Computed values

formula; space group; system; experiment; functional; remark; result
Na2TeF6; P-31m; P-31m order with 67% unlike pairs; -; DFT (r2SCAN); -; "photon energy at which the absorption coefficient reaches 10 μm⁻¹ 4.798 eV; R(589 nm) 5.998 %; n at 589 nm 1.649; Im(ñ) at 589 nm 0.000; n at 193 nm 1.120; Im(ñ) at 193 nm 0.000"
monoclinic Cu2CdSiSe2Te2; C2, monoclinic; at the lattice parameters of Cu2CdSiS2Te2; -; hybrid DFT (HSE06); -; "photon energy at which the absorption coefficient reaches 10 μm⁻¹ 2.588 eV; R(589 nm) 28.74 %; n at 589 nm 3.302; Im(ñ) at 589 nm 0.164; n at 193 nm 2.178; Im(ñ) at 193 nm 2.004"
orthorhombic YWN3; Pmc21, orthorhombic; -; -; DFT (PBEsol); -; "photon energy at which the absorption coefficient reaches 10 μm⁻¹ 2.422 eV; R(589 nm) 34.64 %; n at 589 nm 3.858; n at 193 nm 2.284; Im(ñ) at 193 nm 1.891"
orthorhombic Ba2Sc2O5; Pbam, orthorhombic; -; -; DFT (PBEsol); -; "photon energy at which the absorption coefficient reaches 10 μm⁻¹ 4.398 eV; R(589 nm) 14.94 %; n at 589 nm 2.260; Im(ñ) at 589 nm 0.000; n at 193 nm 2.275; Im(ñ) at 193 nm 1.228"
orthorhombic PbHg2Zn3Se6; Pmm2, orthorhombic; at the lattice parameters of CdHg2Zn3Se6; -; DFT (PBEsol); -; "photon energy at which the absorption coefficient reaches 10 μm⁻¹ 1.829 eV; R(589 nm) 34.67 %; n at 589 nm 3.569; Im(ñ) at 589 nm 0.988; n at 193 nm 1.883; Im(ñ) at 193 nm 1.981"
tetragonal ZrSnSi2O8; I-4, tetragonal; (001) in-plane biaxial strain of -3%; -; DFT (PBEsol); -; "photon energy at which the absorption coefficient reaches 10 μm⁻¹ 4.156 eV; R(589 nm) 13.70 %; n at 589 nm 2.175; Im(ñ) at 589 nm 0.000; n at 193 nm 2.381; Im(ñ) at 193 nm 0.566"
trigonal AsSeBr; P3m1, trigonal; -; -; OFR2; -; "photon energy at which the absorption coefficient reaches 10 μm⁻¹ 1.586 eV; R(589 nm) 42.42 %; n at 589 nm 4.461; Im(ñ) at 589 nm 1.082; n at 193 nm 0.703; Im(ñ) at 193 nm 1.569"
orthorhombic LaCu2BiO2S2; Cmm2, orthorhombic; -; -; DFT (PBEsol); -; "photon energy at which the absorption coefficient reaches 10 μm⁻¹ 1.971 eV; R(589 nm) 37.09 %; n at 589 nm 3.919; Im(ñ) at 589 nm 0.849; n at 193 nm 2.229; Im(ñ) at 193 nm 2.251"
tetragonal KAlSiO4; I-4, tetragonal; (001) in-plane biaxial strain of -1%; unstrained KAlSiO4 (kalsilite, P63): refractive index = 1.54 (at 589 nm, anisotropic crystal); r2SCAN0; -; "photon energy at which the absorption coefficient reaches 10 μm⁻¹ 9.255 eV; R(589 nm) 3.490 %; n at 589 nm 1.460; Im(ñ) at 589 nm 0.000; n at 193 nm 1.542; Im(ñ) at 193 nm 0.000"
trigonal In2Al6Sb5As3; P3m1, trigonal; (0001) in-plane biaxial strain of -1.5%; -; M06-SX; -; "photon energy at which the absorption coefficient reaches 10 μm⁻¹ 2.841 eV; R(589 nm) 31.29 %; n at 589 nm 3.534; Im(ñ) at 589 nm 0.133; n at 193 nm 1.159; Im(ñ) at 193 nm 2.597"
orthorhombic SbF3; Ama2, orthorhombic; -; refractive index = 1.574 (at 589 nm, least principal value); HSE06+D3; -; "photon energy at which the absorption coefficient reaches 10 μm⁻¹ 6.087 eV; R(589 nm) 5.686 %; n at 589 nm 1.626; Im(ñ) at 589 nm 0.000; n at 193 nm 2.558; Im(ñ) at 193 nm 0.870"
trigonal SrZrTeO6; P312, trigonal; external pressure of 9 GPa; -; HLE17; -; "photon energy at which the absorption coefficient reaches 10 μm⁻¹ 4.616 eV; R(589 nm) 9.713 %; n at 589 nm 1.905; Im(ñ) at 589 nm 0.000; n at 193 nm 2.087; Im(ñ) at 193 nm 0.443"
Sr2Y2O5; P4/mmm; on the lattice of Sr2Sc2O5; -; DFT (r2SCAN); -; "photon energy at which the absorption coefficient reaches 10 μm⁻¹ 5.051 eV; R(589 nm) 11.58 %; n at 589 nm 2.031; Im(ñ) at 589 nm 0.000; n at 193 nm 2.362; Im(ñ) at 193 nm 0.989"
monoclinic SO3; P21/c, monoclinic; [001], [010] shear strain component = +6.75%; -; rev-vdW-DF2; -; "photon energy at which the absorption coefficient reaches 10 μm⁻¹ 6.030 eV; R(589 nm) 7.941 %; n at 589 nm 1.785; Im(ñ) at 589 nm 0.000; n at 193 nm 2.459; Im(ñ) at 193 nm 0.273"
cubic CaTiPb2O6; F-43m, cubic; -; -; DFT (PBEsol); -; "photon energy at which the absorption coefficient reaches 10 μm⁻¹ 3.164 eV; R(589 nm) 23.20 %; n at 589 nm 2.858; Im(ñ) at 589 nm 0.000; n at 193 nm 2.010; Im(ñ) at 193 nm 1.575"
rhombohedral Ba2CaB6O12; R-3, rhombohedral; -; -; mBEEF; -; "photon energy at which the absorption coefficient reaches 10 μm⁻¹ 7.447 eV; R(589 nm) 5.954 %; n at 589 nm 1.645; Im(ñ) at 589 nm 0.000; n at 193 nm 1.928; Im(ñ) at 193 nm 0.021"
Pb2SnZnTe4; Pm; -; -; TASK; -; "photon energy at which the absorption coefficient reaches 10 μm⁻¹ 2.512 eV; R(589 nm) 30.86 %; n at 589 nm 3.495; Im(ñ) at 589 nm 0.117; n at 193 nm 1.216; Im(ñ) at 193 nm 1.777"
monoclinic Ba2BiTaO6; -; uniaxially strained by -0.75% along [001]; -; TASK; -; "photon energy at which the absorption coefficient reaches 10 μm⁻¹ 4.249 eV; R(589 nm) 13.55 %; n at 589 nm 2.165; Im(ñ) at 589 nm 0.000; n at 193 nm 2.669; Im(ñ) at 193 nm 1.289"
NaCdF3; R3c; -1% uniaxial strain along [11-20]; -; DD-PBE0; -; "photon energy at which the absorption coefficient reaches 10 μm⁻¹ 9.424 eV; R(589 nm) 2.172 %; n at 589 nm 1.346; Im(ñ) at 589 nm 0.000; n at 193 nm 1.404; Im(ñ) at 193 nm 0.000"
tetragonal Yb4Sb2O; I4/mmm, tetragonal; -; -; PBE0; -; "photon energy at which the absorption coefficient reaches 10 μm⁻¹ 2.605 eV; R(589 nm) 25.57 %; n at 589 nm 3.046; Im(ñ) at 589 nm 0.007; n at 193 nm 1.821; Im(ñ) at 193 nm 1.989"
trigonal CaSn2Te3; P-3m1, trigonal; -; -; rSCAN; -; "photon energy at which the absorption coefficient reaches 10 μm⁻¹ 1.581 eV; R(589 nm) 54.44 %; n at 589 nm 5.809; Im(ñ) at 589 nm 2.154; n at 193 nm 0.951; Im(ñ) at 193 nm 1.507"
monoclinic ordered Si1.5Ge0.5C3; Cm, monoclinic; uniaxial [100] strain of +2.4%, laterally clamped; -; DFT (r2SCAN); -; "photon energy at which the absorption coefficient reaches 10 μm⁻¹ 3.776 eV; R(589 nm) 23.77 %; n at 589 nm 2.903; Im(ñ) at 589 nm 0.022; n at 193 nm 3.707; Im(ñ) at 193 nm 1.743"
trigonal SbSeBr; P3m1, trigonal; -; -; rev-vdW-DF2; -; "photon energy at which the absorption coefficient reaches 10 μm⁻¹ 1.804 eV; R(589 nm) 42.27 %; n at 589 nm 4.487; Im(ñ) at 589 nm 0.992; n at 193 nm 0.802; Im(ñ) at 193 nm 1.531"
tetragonal SbGaO2Se; P4mm, tetragonal; (001) in-plane biaxial strain of +1.5%; -; DFT (PBEsol); -; "photon energy at which the absorption coefficient reaches 10 μm⁻¹ 2.220 eV; R(589 nm) 34.62 %; n at 589 nm 3.822; Im(ñ) at 589 nm 0.366; n at 193 nm 1.512; Im(ñ) at 193 nm 1.964"
orthorhombic SnO; Pca21, orthorhombic; uniaxially strained by +3% along [100]; unstrained SnO (P4/nmm): refractive index = 2.78 (at 589 nm); rev-vdW-DF2; -; "photon energy at which the absorption coefficient reaches 10 μm⁻¹ 2.709 eV; R(589 nm) 25.70 %; n at 589 nm 3.051; Im(ñ) at 589 nm 0.115; n at 193 nm 1.673; Im(ñ) at 193 nm 1.261"
orthorhombic PbAl2ZrO6; Amm2, orthorhombic; -; -; TASK; -; "photon energy at which the absorption coefficient reaches 10 μm⁻¹ 5.507 eV; R(589 nm) 11.42 %; n at 589 nm 2.021; Im(ñ) at 589 nm 0.000; n at 193 nm 2.722; Im(ñ) at 193 nm 0.738"
Y2VAsO8; I-4; -; -; r2SCAN0; -; "photon energy at which the absorption coefficient reaches 10 μm⁻¹ 5.822 eV; R(589 nm) 10.53 %; n at 589 nm 1.961; Im(ñ) at 589 nm 0.000; n at 193 nm 2.434; Im(ñ) at 193 nm 0.622"
trigonal Al3B3N3SbP2; P31m, trigonal; (0001) in-plane biaxial strain of +1.5%; -; DD-r2SCANH; -; "photon energy at which the absorption coefficient reaches 10 μm⁻¹ 3.325 eV; R(589 nm) 23.94 %; n at 589 nm 2.916; Im(ñ) at 589 nm 0.043; n at 193 nm 2.494; Im(ñ) at 193 nm 1.690"
rhombohedral AlSCl; R3m, rhombohedral; uniaxially strained by +0.8% along [11-20]; -; HSE06+D3; -; "photon energy at which the absorption coefficient reaches 10 μm⁻¹ 6.068 eV; R(589 nm) 10.02 %; n at 589 nm 1.926; Im(ñ) at 589 nm 0.000; n at 193 nm 2.705; Im(ñ) at 193 nm 0.285"
orthorhombic Ca2Ga2O5; Ima2, orthorhombic; uniaxially strained by +2.4% along [010]; -; DFT (PBEsol); -; "photon energy at which the absorption coefficient reaches 10 μm⁻¹ 4.280 eV; R(589 nm) 12.43 %; n at 589 nm 2.089; Im(ñ) at 589 nm 0.000; n at 193 nm 2.434; Im(ñ) at 193 nm 0.808"
orthorhombic ScBiO4; Cmmm, orthorhombic; -; -; hybrid DFT (HSE06); doubtful: two programs disagree under PBEsol; "photon energy at which the absorption coefficient reaches 10 μm⁻¹ 3.613 eV; Im(ñ) at 193 nm 0.444"
Ag2Bi2ZrO4Se2; I4/mmm; +0.75% biaxial strain in the (001) plane; -; hybrid DFT (HSE06); -; "photon energy at which the absorption coefficient reaches 10 μm⁻¹ 2.280 eV; R(589 nm) 32.97 %; n at 589 nm 3.686; n at 193 nm 1.812; Im(ñ) at 193 nm 1.889"